compound; space group; system; method; remark; E_vac − E_VBM [eV]
SrTiSb2 (11-20) surface; R-3m, no. 166; d_slab = 4.1 Å; HSEsol; doubtful: this k-mesh is coarse for a metal; 4.5
YScInN3 (001) surface; P4/nmm, no. 129; d_slab = 13.9 Å; DFT-PBEsol; -; 3.2
K2ThAu2Te4 (100) surface; C2/m, no. 12; d_slab = 8.1 Å; DFT-r2SCAN; -; 4.5
Na2Tl3Br5; -; (100) film, about 13 Å thick (on the ordered crystal's own axes), with In for the outermost Tl; HSE12+SOC; -; 6.4
GeSi3; Pmmn; (100) surface, 11.7 Å film, hydrogen-capped; vdW-DF-C09; -; 4.6
OsSbTe (100) surface; P21/c, no. 14; d_slab = 12.1 Å; optB88-vdW; -; 4.8
KAl2NbO6 (001) surface; C2/c, no. 15; d_slab = 5.7 Å; DFT-PBEsol; -; 6.0
FrNa2P (100) surface; Pmmn, no. 59; d_slab = 5.0 Å; HSE12s; -; 2.4
LaH2Cl; -; neutral Cl vacancy in a sheet, 72-atom cell; vdW-DF2; doubtful; 4.6
BeCdSe2; Pna21; (010) surface, 11.9 Å film; DFT-HSE06; -; 6.5
TaMoReS6; Cm; sheet, 1 layer; rev-vdW-DF2; -; 5.8
Sc2S2Se (100) surface; Immm, no. 71; d_slab = 14.9 Å; DFT-HSE06; -; 5.7
Sn4SeTe3; P2/c; (110) surface, 11.1 Å film; HISS; -; 4.4
rocksaline MgMoN2 (11-20) surface; -; d_slab = 5.8 Å; DFT-HSE06; -; 3.5
ZrTiS4; -; Hf_Zr in a sheet, sublattice concentration 1/6; DFT-PBEsol; -; 6.0
Ca2PbBr6; -; neutral Pb_Ca in a sheet, 27-atom simulation cell; DFT-PBEsol; -; 6.9
YSiTe3; -; 2D form; DFT-PBEsol; -; 5.6
SrYAgSSe2; Cmcm; (110) surface, 7.8 Å film; DFT-HSE06; -; 5.6
K2NaGaAs2; -; thin film exposing the (010) face, approximately 7 Å thick, with Rb on the outermost K sites; TASK; -; 1.3
GaAlP2 (001) surface; P21/m, no. 11; d_slab = 12.9 Å; DFT-HSE06; -; 5.4
LaTaN2O (110) surface; Pmc21, no. 26; d_slab = 9.9 Å; HISS; -; 6.5
ZrSn2PtSe8; C2, no. 5; 2D form, 2-layer stack; BEEF-vdW; -; 6.1
YMoN3 (100) surface; Ama2, no. 40; d_slab = 3.7 Å; DFT-r2SCAN; -; 4.5
BaAuZnIn (11-20) surface; R3m, no. 160; d_slab = 4.5 Å; DFT-r2SCAN; -; 3.4